Computed values

Co (cobalt) in Fm-3m, He trapped at a vacancy, ferromagnetic, He in a vacancy with 12 Co neighbours, vacancy formation energy included, referenced to He gas; r2SCAN on rescaled RPBE geometries (remark: not checked against measurements; this functional tends to overestimate metals' moments); heat of solution without zero-point correction: 3.79 eV; E_sol incl. RPBE ZPE: 3.86 eV
monoclinic gallium oxide, Be_Ga-Hf_Ga complex, charge +1, spin 1/2, on the Ga site with 4 O at a mean 1.84 Å and the Ga site with 6 O at a mean 2.00 Å, about C1 symmetry, nucleus: O with 1 Be at 1.87 Å and 2 Ga at 2.11 Å, with the most spin; HSE06; ¹⁷O A-tensor eigenvalue of smallest magnitude: 80.1 MHz; ¹⁷O HFC principal value Aii (second largest in magnitude): 81.1 MHz; principal component of A(¹⁷O) with the largest absolute value: -319 MHz; A_iso^core(¹⁷O): 114 MHz
reaction Ti(CH3CH(CH3)O)4(g) + Si2H6(g) → Ti(CH3CH(CH3)O)3(SiH3)(g) + SiH3OCH(CH3)2(g); ωB97X-D3(BJ); entropy of the singlet transition state relative to the separated reactants at 298 K and 1 bar: -206.2 J/(mol K); ΔZPVE from the separated reactants to the singlet TS: 9.4 kJ mol⁻¹
Si(100)-(2×1) fully covered by NH2–Si–Si–H dimers, all oriented the same way within the row, etch step (*Si)2(*SiH)Si(NH2) + H2O(g) + H2O(g) → (*Si)2Si(NH2)(OH) + *SiH2 + H2O(g) (H2O breaking the Si-Si dimer bond, with a second H2O as the proton's relay), in-plane cell area of 1.18 nm²; RPBE//r2SCAN+rVV10 (remark: not checked against measurements); E_coads (both molecules before reaction, negative when bound): -0.36 eV; energy of the separated products relative to the separated reactants: -0.25 eV; ΔE (separated reactants → adsorbed products): -0.38 eV; desorption energy E_des of the volatile product: 0.13 eV
SiC (silicon carbide) in P6_3mc, Al on Si's site at the Si core of the Frank partial of vacancy type, 4H polytype, b = 1/4[0001], line direction ⟨11-20⟩, fault plane (0001), lowest-energy core found, one defect every 12.3 Å along the line; dielectric-dependent r2SCAN hybrid on r2SCAN geometries (remark: the same calculation in r2SCAN missed its lab check in Si; the clean core has a lower form, which was corrected for); segregation energy from the bulk (charge state -1) to the dislocation core (charge state 0), Fermi level at mid-gap, sign chosen so that positive means attraction: 0.73 eV
β-Si3N4(0001) (NH2: 6.0 nm⁻², NH: 6.0 nm⁻²), those unreacted N-H bonds that were held in place (22 per cell) around the step N-H* + SiMe3Cl → N-SiMe2Cl* + CH4, simulation cell of 1.5 nm²; finite-field PBEsol (remark: not checked against measurements; each bond is taken as a local mode); combined infrared band strength of their stretches prior to the step, for polarisation normal to the surface: 222 km/mol
TiN(111)/o-Hf0.5Zr0.5O2/TiN(111) heterostructure with extra O at an areal density of 5.6 nm⁻², Ti atom (bonded to 1 H at 2.04 Å, 3 N at 2.07 to 2.10 Å and 2 O at 2.16 to 2.38 Å; bonded to the added H; in the electrode's outer plane that the polarization points away from) at H on O's site (1.2 Å outside the electrode's outer plane that the polarization points away from) in a stack; LAK ΔSCF on r2SCAN geometries (remark: atoms' shifts narrowly missed their lab check; one small model of the interface; the oxide has a head-to-head domain wall); Ti 2p chemical shift relative to the same atom in the absence of the defect: -0.31 eV
α-cristobalite SiO2(101) with 4.9 single silanols per nm², reaction O-La(C5H5)2* + O3 → O-La(C5H5)(C5H5O3)* (oxidant's insertion; following O-H* + LaCp3 → O-La(C5H5)2* + CpH; the grafted La is bonded to two O and two OH of the surface), 1.63 nm² cell; r2SCAN+rVV10 (remark: not checked against measurements; one determinant describes ozone poorly; other bonds change too); Ea from an intermediate: 0.64 eV; ETS relative to separated reactants: -0.25 eV; activation energy of the reverse reaction starting from an intermediate: 0.66 eV
amorphous Al2O3 on amorphous InGaZnO4, O atom (bonded to 3 Al at 1.77 to 2.00 Å; 2.2 Å from the defect's centre; 5.4 Å into the amorphous Al2O3 from the other interface) at an O vacancy (charge +2; 5.1 Å into the amorphous Al2O3 from the interface) in a stack; HSE06 ΔSCF (remark: atoms' shifts narrowly missed their lab check; one small model of the interface; includes a wider rearrangement of the stack); O 1s chemical shift relative to the same atom in the absence of the defect: 1.07 eV
Sb_Ta in a-Ta75Si25, averaged over sites; RPBE on r2SCAN geometries (remark: not checked against measurements; a learned potential made the glass); site-substitution energy against elemental bulk Sb and Ta: 1.43 eV
the aqueous cleavage of the Si-N bond of SiF3-N(SiH3)2 (a cluster model of silicon nitride) by two HF, 3 further explicit waters, etchant at 1 mol/L, its parts already together, an alternative to the lowest path found, associative path; LC-ωPBE-D3(BJ)/SMD//B3LYP-D4 (remark: this method missed its lab check; ωB97M-V's Si-N barriers are far below those from measured etch rates); effective activation Gibbs energy at 25 °C (maximum rise above the lowest preceding minimum, reactants included): 42.6 kJ mol⁻¹
cleavage of the Ge–O bond of GeF3–OSi(OH)3, a molecular model of germanium silicate, by H2O2 in aqueous solution with retention of the O–O linkage, 1 M etchant, 3 more waters treated explicitly, associative channel; ωB97M-V/SMD//B3LYP-D4 (remark: this method missed its lab check; the change with temperature is unreliable; counts from a minimum that may not be reached); maximum Gibbs energy rise from the reactants or any on- or off-path minimum to a later transition state at 80 °C: 47.1 kJ mol⁻¹; log10 of the per-bond transition state theory rate in s⁻¹ at 80 °C in 1 M etchant: 5.9
Ge(100)(2×1)-I, one I atop each dimer atom, etch step (*Ge)2(*GeI)GeI + Br(g) → (*Ge)2GeIBr + *GeI• (Br• breaking the Ge-Ge dimer bond), cell area 1.28 nm²; HSE06-D3(BJ)//r2SCAN+rVV10 (remark: not checked against measurements; its electronic state is in doubt; the radical is already chemically bound; without the halogen atom's spin-orbit coupling); binding energy of the reactant on the surface before reaction (negative if bound): -0.56 eV
clean AlN(10-10) surface, ordered monolayer of the carboxylic acid C19H38O2 (R-COOH → RCOO* + H*, R = octadecyl, H* on a surface anion), 2.59 molecules per square nanometre, with 2 in the computational cell; r2SCAN+rVV10 on rev-vdW-DF2 geometries (remark: not checked against measurements); per-molecule reaction energy ΔEr (from the uncoated surface and gaseous reactant, ΔEr < 0 favorable): -6.14 eV
six-coordinate site of α-AlF3(01-12), ligand transfer F* + AlCl(CH3)2 → CH3* + AlFCl(CH3), which hands CH3 to a top Al atom (originally bonded to 6 F; already with 2 CH3 in place of as many F), cell area 1.92 nm²; rev-vdW-DF2//r2SCAN+rVV10 (remark: not checked against measurements); binding energy of the reactant on the surface before reaction (negative if bound): -1.81 eV
gaseous TaFCl3, name: trichlorofluorotantalum; binary-encounter-Bethe (BEB) theory on G0W0 levels//ωB97X-D3(BJ) (remark: not checked against measurements); maximum of the total ionization cross section σ_ion(E) for electron collisions: 15.5 Å²; E(σ_max) for electron-impact ionization: 74 eV
the gas-phase dissociative ionization e⁻ + LaH(OEt)2 → LaH(OEt)⁺ + OEt + 2 e⁻; CCSD(T)//ωB97X-D3(BJ) (remark: not checked against measurements; a structure keeps a stray imaginary mode); minimum energy thermochemically required for the reaction at 0 K: 9.92 eV
SiH3SiH2SiH2 adsorbed on Si-terminated CoSi2(111) precovered with 2.7 Me-amd per nm², 1.49 nm² cell, Me-amd: N,N'-dimethylacetamidinate; rev-vdW-DF2 (remark: this method missed its lab check on clean surfaces; the layer has a lower arrangement that the search missed); ΔEf [SiH4(g)/H2(g) reference]: -0.89 eV
monoclinic hafnium oxide, Sn_Hf-W_Hf complex, charge -2, spin 1, about C1 symmetry, nucleus: O with 2 Hf at 2.05 to 2.09 Å and 1 W at 2.08 Å, 2.08 Å from the atom with the most spin; r2SCAN on HSE06 geometries; ¹⁷O nuclear quadrupole coupling e²Qq/h: -2.86 MHz; Voronoi spin population of the atom: 0.083 electrons
clean (110) surface of tantalum, O atom (bonded to 3 Ta of the surface) of reacted CO2 (split into CO (on Ta) and O (on Ta)), areal coverage of 0.81 per square nanometer; RPBE ΔSCF on r2SCAN+rVV10 geometries (remark: not checked against measurements; other products may be lower); ΔBE(O 1s) vs. O bonded to C in CO2(g) (adsorbate-free surface work function Φ added): -6.16 eV
rutile tin dioxide in P4_2/mnm, Ga_Sn-N_O complex, charge -1, spin 1/2, about C2v symmetry, nucleus: O with 3 Sn at 2.05 to 2.07 Å, 3.22 Å from the atom with the most spin, mean of 2 alike; PBEsol on HSE06 geometries; isotropic hyperfine interaction with the oxygen-17 nucleus: 2.36 MHz; axial component of the ¹⁷O hyperfine tensor, (A∥ − A_iso)/2: 0.28 MHz; ¹⁷O nuclear quadrupole coupling e²Qq/h: 6.25 MHz; Voronoi spin population of the atom: -0.004 electrons
reaction Ru(EtCp)2* → Ru(cyclo[C(CHCH3)CHCHCHCH])(EtCp)* + H* on Al-terminated RuAl(100) precovered with 22.3 Ru per nm², A = 1.61 nm²; r2SCAN+rVV10//rev-vdW-DF2 (remark: the same calculation in rev-vdW-DF2 missed its lab check on clean surfaces' barriers; may include the slab's own magnetism; the search may have missed a lower arrangement of the layer; it binds differently on the clean surface); transition-state energy relative to that on the clean surface, both referenced to the gas phase: -5.63 eV
vapor-phase conversion of SnCl4 to Sn(CH3CH(CH3)O)Cl3 by protonolysis with CH3CH(CH3)OH (byproduct HCl); r2SCAN-D4//ωB97X-D3(BJ); heat of reaction ΔH at 298 K: 43.0 kJ mol⁻¹
H-decorated O vacancy near the interface of amorphous HfO2 on amorphous Al2O3, depth in a-Al2O3 = 1.9 Å, relative to interface 1; HSE06 (remark: one site in one model; a metastable level; the passivant doesn't stay bonded at the defect; this method missed its lab check); +3/+2 CTL referenced to the VBM of amorphous HfO2: 4.66 eV; +2/+1 CTL referenced to the VBM of amorphous HfO2: 1.26 eV
a single Nb adatom on Ru(0001), with a full layer of H in fcc hollows; r2SCAN+rVV10 (remark: this method missed its lab check on barriers; the adatom is metastable, as it's lower once it enters or rearranges the surface; it may sink or react before it hops); minimum activation energy for surface diffusion by hopping: 0.809 eV
amorphous multicomponent oxide with In, Ga and Zn cations in a mole ratio of 1:1:2, O atom (neighbours Zn at 1.88 Å (which has 4 O), Zn at 1.98 Å (4 O), Zn at 2.01 Å (4 O), In at 2.27 Å (5 O)), defect-free, melt-quenched sample 7, broadened by 1 eV, energy scale aligned to the experimental peak of ZnO; r2SCAN with half a core hole (remark: such values missed their lab check; a learned potential made the glass); X-ray absorption onset E_onset at the O K edge (0.25 Mb criterion): 531.55 eV; intensity-weighted mean energy of the O K-edge absorption (528–548 eV): 538.94 eV; O K-edge NEXAFS peak position (1st of 5): 533.3 eV; O K-edge XAS peak position (peak 2 of 5): 535.8 eV; E_peak (O K-edge absorption, peak 3 of 5): 540.2 eV; location of the 4th of 5 maxima in the O K-edge absorption cross-section: 542.7 eV
amorphous InGaZnO4 with 6.9 OH/nm², band of the O-H stretch of OH bonded to two Zn (one mode per cell) at the reacting site after the step O-H* + O-SiH2(NHtBu)* → (O)2SiH2* + tBuNH2 (earlier: SiH2(NHtBu)2 binds at O-H and loses NHtBu as tBuNH2), simulation cell of 1.2 nm²; PBEsol (remark: such values missed their lab check in r2SCAN+rVV10; one small patch, and a learned potential made the glass; the product may have lower forms); ω_harm: 3646 cm-1
the aqueous conversion of [Bi(NH2OH)(OH)(H2O)6]²⁺ (distorted dodecahedral, singlet, ligand bound by 1 amine N, protonated at O on N) to [Bi(NH2OH)(OH)(H2O)5]²⁺ (pentagonal bipyramidal, singlet, ligand bound by 1 O on N, protonated at amine N), balanced by liquid water; ligand, in any protonation state: hydroxylamine; LC-ωPBE-D3(BJ)/SMD//B3LYP-D4 with no outer waters (remark: not checked against measurements); ΔG⦵ at 25 °C: -22.6 kJ mol⁻¹
a W vacancy near the interface of amorphous Al2O3 on monolayer WSe2, 3.2 Å into the monolayer WSe2 from interface 2, at a site bonded to 6 Se; TASK (remark: one site in one model; the carrier is trapped on other atoms nearby; the same calculation in HSE06 missed its lab check); ε(0/-1) − E_VBM (monolayer WSe2): 0.51 eV
GaN (gallium nitride), As_N-Fe_Ga complex, charge -1, spin 2, about C1 symmetry, nucleus: Ga with 4 N at 1.94 to 1.95 Å, 4.64 Å from the atom with the most spin; HSE06; ⁶⁹Ga quadrupole coupling constant: 1.89 MHz; quadrupolar asymmetry parameter ηQ: 0.27; Voronoi spin population of the atom: 0.008 electrons; PAW-sphere s spin population of the atom: 0.003 electrons; net p-electron spin within the atom's projector augmented-wave sphere: 0.005 electrons
non-crystalline In-Ga oxide of metal composition In:Ga = 1:2, Ga atom (bonded to 4 O; 3.59 Å from the defect) at interstitial H (charge -1; as a hydroxyl; nearest metals Ga at 2.4 Å, In at 2.8 Å, Ga at 2.9 Å, Ga at 3.1 Å and Ga at 3.4 Å); r²SCAN (remark: not checked against measurements; a learned potential made the glass; metals trap two of the electrons, and in HSE06 such forms are almost never as stable as charge +1; without the cell's charged background, about 0.2 eV higher per unit of positive charge; with the core hole its sign may differ); initial-state ΔBE(Ga 1s) vs. the Ga mean in the defect-free film: 0.10 eV; initial-state Ga 1s core-level binding energy shift relative to the same atom in the defect-free structure: 0.00 eV
decomposition of surface-bound MoO2Br2 to surface-bound MoO2Br and Br on Mo(321) with 16.2 coadsorbed B atoms per nm², A = 1.11 nm²; optB88-vdW//rev-vdW-DF2 (remark: the same calculation in rev-vdW-DF2 missed its lab check on clean surfaces' barriers; the search may have missed a lower arrangement of the layer; the clean surface's value is doubtful); transition-state energy relative to that on the clean surface, both referenced to the gas phase: 3.12 eV